Calculated properties

We ran PBEsol on alpha-NiS (space group P63/mmc, hexagonal) (remark: doubtful) and found that its mean Fermi velocity ⟨vF⟩ is 3.549 10⁵ m/s.

We ran PBE+SOC on MgGePBi (space group R3m, rhombohedral) (uniaxial strain ε = -0.8% along [1-100]) and found that its mean Fermi velocity ⟨vF⟩ is 6.896 10⁵ m/s.

We ran PBEsol on Ni3Zn (space group Pm-3m) (remark: doubtful) and found that its mean Fermi velocity ⟨vF⟩ is 2.418 10⁵ m/s.

We ran r2SCAN+rVV10 on PtTe2 (space group P-3m1) (-1% biaxial strain in the (10-10) plane) (remark: doubtful) and found that its mean Fermi velocity ⟨vF⟩ is 5.475 10⁵ m/s.

We ran AM05 on B2 FeTi ((001) in-plane biaxial strain of +3.6%) and found that its mean Fermi velocity ⟨vF⟩ is 3.813 10⁵ m/s, its ΔE vs. the undeformed cell is 44.29 meV per atom and its average in-plane stress (σxx + σyy)/2 (tensile > 0) is 15.17 GPa.

We ran PBE on hexagonal close-packed Cd (remark: doubtful) and found that its mean Fermi velocity ⟨vF⟩ is 12.94 10⁵ m/s.

When L12 AuAg3 is calculated with PBEsol+SOC (remark: doubtful), the mean Fermi velocity ⟨vF⟩ is 9.825 10⁵ m/s.

We ran PBEsol on IrAl2 (space group P4/mmm, tetragonal) (remark: doubtful) and found that its mean Fermi velocity ⟨vF⟩ is 8.503 10⁵ m/s.

When AgGaO2 (space group R3m) is calculated with PBEsol, the mean Fermi velocity ⟨vF⟩ is 1.309 10⁵ m/s.

We ran PBE on FeMnTe2 (space group P-3m1, trigonal) (uniaxial strain ε = -0.5% along [0001]) and found that its mean Fermi velocity ⟨vF⟩ is 3.658 10⁵ m/s and its max. atomic spin moment ms is 3.513 μ_B.

When IrRu3 (space group Pmm2, orthorhombic) is calculated with vdW-DF2 (remark: doubtful), the mean Fermi velocity ⟨vF⟩ is 4.637 10⁵ m/s.

We ran PBE on Au3Cd (space group Pm-3m) (at 3 GPa) (remark: doubtful) and found that its mean Fermi velocity ⟨vF⟩ is 11.26 10⁵ m/s.

We ran PBE on Nb2CN (space group P3m1, trigonal) ((0001) in-plane biaxial strain of -1.5%) (remark: doubtful) and found that its mean Fermi velocity ⟨vF⟩ is 3.515 10⁵ m/s.

We ran r²SCAN on In2NSb (space group R3m, rhombohedral) (remark: doubtful) and found that its mean Fermi velocity ⟨vF⟩ is 5.130 10⁵ m/s.

We ran PBE on Sn2NS (space group P4/mmm, tetragonal) (remark: doubtful) and found that its mean Fermi velocity ⟨vF⟩ is 4.832 10⁵ m/s.

When InFeNAs (space group P3m1) is calculated with LDA (remark: doubtful), the mean Fermi velocity ⟨vF⟩ is 5.649 10⁵ m/s.